Calculated properties

1. Zn2Fe3CrO8 (R-3m), (01-15) surface: r2SCAN+U γ<sub>surf</sub> 1.53 J m-2
2. CaSc<sub>5</sub>Pd<sub>6</sub> (P4/mmm), neutral Vac<sub>Sc</sub>, scandium-rich environment: r²SCAN E<sub>form</sub> 2.14 eV
3. half-Heusler MgCuBi (100) surface (F-43m): r²SCAN work function Φ 4.03 eV
4. monoclinic BaBiO<sub>3</sub> (110) surface (C2/m): r²SCAN γ<sub>surf</sub> 0.65 J m-2
5. LaGaTe<sub>2</sub> (P2<sub>1</sub>/m): r²SCAN shear modulus μ 31 GPa, Young's modulus 76 GPa
6. LiSbTeO6 (R3): r²SCAN E<sub>form</sub> -1.43 eV atom⁻¹
7. SrO<sub>2</sub> (I4/mmm): r²SCAN D<sub>calc</sub> 4.76 g/cm³, energy above the lowest-energy combination of other phases 9 meV atom⁻¹, cohesive energy of the solid 4.58 eV atom⁻¹ [measured: density = 4.71 g/cm³ (tetragonal, X-ray density)]
8. CsTl2Bi2Br9 (P-3m1): HSE06 theoretical E<sub>gap</sub> 3.06 eV